According to optB86b-vdW on r²SCAN geometries, Ir migration by the vacancy mechanism in MoSi2 (I4/mmm) (on Mo's site, paired with a vacancy of Mo) (remark: the same calculation in r2SCAN missed its lab check; may not be converged with the cell's size; an upper bound) has a diffusion activation energy at constant vacancy concentration of 5.48 eV.
According to r2SCAN meta-GGA, Ir diffusion by exchange with a vacancy in ZrC (Fm-3m, #225) (substitutional on the Zr site, paired with V_Zr) (remark: this method missed its lab check; a lower path may be missing) has a diffusion activation energy at constant vacancy concentration of 3.24 eV.
At the optB86b-vdW on r²SCAN geometries level, In diffusion by exchange with a vacancy in VN (P-6m2, #187) (initial configuration In on N site plus V(N), ground-state pair has In shifted to the V site) (remark: the same calculation in r2SCAN missed its lab check; a structure wasn't relaxed in its final electronic state; an upper bound) shows a diffusion activation energy at constant vacancy concentration of 2.38 eV.
At the PBEsol on r²SCAN geometries level, Fe diffusion by exchange with a vacancy in Mo3Si (Pm-3n, #223) (substitutional on the Mo site, paired with V_Mo) (remark: the same calculation in r2SCAN missed its lab check; an upper bound) shows a diffusion activation energy at constant vacancy concentration of 2.12 eV.
At the RPBE on r²SCAN geometries level, Rh diffusion by exchange with a vacancy in IrAl (Pm-3m, #221) (substitutional on the Ir site, paired with V_Ir) (remark: the same calculation in r2SCAN missed its lab check; an upper bound) shows a diffusion activation energy at constant vacancy concentration of 4.44 eV.
According to r2SCAN meta-GGA, In diffusion by exchange with a vacancy in TiSi (Pnma, #62) (Si-site substitution plus Si vacancy, b < c < a cell convention) (remark: this method missed its lab check) has a diffusion activation energy at constant vacancy concentration of 3.06 eV.
At the optB86b-vdW on r²SCAN geometries level, Ru migration by the vacancy mechanism in TiAl3 (I4/mmm) (starting from Ru on Al's site and a vacancy of Al, whose lowest pair has Ru moved to Ti's site) (remark: the same calculation in r2SCAN missed its lab check; an upper bound) shows a diffusion activation energy at constant vacancy concentration of 0.65 eV.
According to optB86b-vdW on r²SCAN geometries, Ir diffusion by exchange with a vacancy in WC (P-6m2, #187) (substitutional on the W site, paired with V_W) (remark: the same calculation in r2SCAN missed its lab check) has a diffusion activation energy at constant vacancy concentration of 3.54 eV.
According to RPBE on r²SCAN geometries, Ti migration by the vacancy mechanism in ScAl (Pm-3m) (on Al's site, paired with a vacancy of Al) (remark: the same calculation in r2SCAN missed its lab check; the whole cell distorts, so it may depend on the cell's size; an upper bound) has a diffusion activation energy at constant vacancy concentration of 2.64 eV.
According to RPBE on r²SCAN geometries, K diffusion by exchange with a vacancy in Ru2Al3 (I4/mmm, #139) (substitutional on the Ru site, paired with V_Ru) (remark: the same calculation in r2SCAN missed its lab check; may not be converged with the cell's size) has a diffusion activation energy at constant vacancy concentration of 2.06 eV.
At the optB86b-vdW on r²SCAN geometries level, Ag migration by the vacancy mechanism in NbN (P-6m2) (on N's site, paired with a vacancy of N) (remark: the same calculation in r2SCAN missed its lab check; an upper bound) shows a diffusion activation energy at constant vacancy concentration of 2.08 eV.
At the RPBE on r²SCAN geometries level, Rh diffusion by exchange with a vacancy in TaN (P-62m, #189) (substitutional on the Ta site, paired with V_Ta) (remark: the same calculation in r2SCAN missed its lab check; may not be converged with the cell's size) shows a diffusion activation energy at constant vacancy concentration of 3.19 eV.
At the PBEsol on r²SCAN geometries level, Na migration by the vacancy mechanism in RuSi (Pm-3m) (on Si's site, paired with a vacancy of Si) (remark: the same calculation in r2SCAN missed its lab check; may not be converged with the cell's size) shows a diffusion activation energy at constant vacancy concentration of 2.64 eV.
At the PBEsol on r²SCAN geometries level, Sc diffusion by exchange with a vacancy in RuTi (Pm-3m, #221) (substitutional on the Ti site, paired with V_Ti) (remark: the same calculation in r2SCAN missed its lab check; an upper bound) shows a diffusion activation energy at constant vacancy concentration of 2.70 eV.
At the optB86b-vdW on r²SCAN geometries level, Sc diffusion by exchange with a vacancy in RhAl (Pm-3m, #221) (substitutional on the Rh site, paired with V_Rh) (remark: the same calculation in r2SCAN missed its lab check; may not be converged with the cell's size; an upper bound) shows a diffusion activation energy at constant vacancy concentration of 3.30 eV.
At the r2SCAN meta-GGA level, Nb diffusion by exchange with a vacancy in Ta2AlC (P6_3/mmc, #194) (substitutional on the Al site, paired with V_Al) (remark: this method missed its lab check) shows a diffusion activation energy at constant vacancy concentration of 1.41 eV.
According to PBEsol on r²SCAN geometries, Mn diffusion by exchange with a vacancy in OsAl (Pm-3m, #221) (substitutional on the Os site, paired with V_Os) (remark: the same calculation in r2SCAN missed its lab check; an upper bound) has a diffusion activation energy at constant vacancy concentration of 2.94 eV.